First-principles data

With PBE+D3(BJ), we obtain for an isolated sheet of W$_3$S$_4$Se$_2$ (Cm) (1L nanosheet) (remark: doubtful) an electron band mass of 0.35 m₀. With PW91, we obtain for ScInAlN$_3$ (P3m1) an electron band mass of 0.52 m₀. With DFT-PBE, we obtain for GaB$_5$Sb$_2$As$_4$ (Cm) an electron band mass of 0.39 m₀. Calculations on an isolated sheet of ZrPt$_2$Se$_2$S$_4$ with DFT-r2SCAN yield an electron band mass of 0.85 m₀. With revTPSS, we obtain for Al$_2$In$_2$P$_2$AsSb (Pm) an electron band mass of 0.11 m₀. Calculations on YLuNi$_2$Sb$_2$ (P$\bar{4}$m2) with DFT-r2SCAN yield an electron band mass of 0.72 m₀. Calculations on Cu$_2$WS$_2$Se$_2$ (Cmm2) with PBEsol+U yield an electron band mass of 0.92 m₀. With DFT-PBE, we obtain for Tl9SbAs2S9 (P3m1) an electron band mass of 0.52 m₀. Calculations on BNbO$_4$ (I4$_1$/amd) with DFT-PBEsol (remark: doubtful) yield an electron band mass of 3.53 m₀. Calculations on CsKAgSbCl$_6$ (F$\bar{4}$3m) with DFT-PBEsol yield an electron band mass of 0.35 m₀. Calculations on Na5Li3HfO6 (R3) with DFT-PBE yield an electron band mass of 0.47 m₀. Calculations on SnGeSi14 (Cm) with GLLB-SC (remark: doubtful) yield an electron band mass of 0.27 m₀. With DFT-PBE, we obtain for LuScGa2O6 (P-3m1) an electron band mass of 0.35 m₀. With DFT-PBEsol, we obtain for AlVC2 (P63mc) an electron band mass of 0.62 m₀. With DFT-PBE, we obtain for Sc$_2$GeSiO$_7$ (Cm) an electron band mass of 2.38 m₀. Calculations on Na$_2$Mg$_2$SbP (Cm) with BLYP yield an electron band mass of 0.13 m₀. With DFT-PBEsol, we obtain for Tl$_2$Ti$_2$AsPSe$_{10}$ (Cm) (remark: doubtful) an electron band mass of 0.99 m₀. With DFT-PBEsol, we obtain for In2Ga4P3As3 (Cm) an electron band mass of 0.05 m₀. Calculations on CdInAlO4 (R3m) with DFT-PBE yield an electron band mass of 0.22 m₀. With r²SCAN+rVV10, we obtain for SnPtS$_4$ (P2/m) an electron band mass of 0.48 m₀. Calculations on an isolated sheet of PtZnO$_2$ (P4/nmm) (3L) with LAK (remark: doubtful: the result may have an error that comes from the set-up or the analysis) yield an electron band mass of 0.20 m₀. Calculations on Sn$_3$GeSi$_4$C$_8$ (R3m) with mBJ yield an electron band mass of 0.35 m₀. With DFT-PBE, we obtain for InScGa$_2$Al$_2$N$_6$ (Cm) an electron band mass of 0.22 m₀. Calculations on Zr4NiPd3Sn4 (P-43m) with DFT-r2SCAN yield an electron band mass of 0.53 m₀. With DFT-PBE, we obtain for Al$_5$P$_3$As$_2$ (Imm2) (remark: doubtful) an electron band mass of 0.33 m₀. Calculations on MgZnSn2O6 (R3) with r²SCAN+D3(BJ) yield an electron band mass of 0.26 m₀. Calculations on InGa$_3$PAs$_2$Sb (Pmm2) with DFT-PBE (remark: doubtful: the gap is so narrow that the bands may be inverted) yield an electron band mass of 0.03 m₀. Calculations on Hf$_2$ZrN$_4$ (Fd$\bar{3}$m) with revPBE yield an electron band mass of 0.27 m₀. Calculations on TiBiAlRuO$_6$ (R3) with optB88-vdW yield an electron band mass of 4.03 m₀. Calculations on B$_{12}$AsP (R3m) with PBEsol+D3(BJ) yield an electron band mass of 0.35 m₀. With DFT-PBEsol, we obtain for Cd$_5$S$_2$Se$_2$Te (I$\bar{4}$m2) an electron band mass of 0.06 m₀. Calculations on HfGeSi2O8 (P21) with DFT-PBE yield an electron band mass of 0.70 m₀.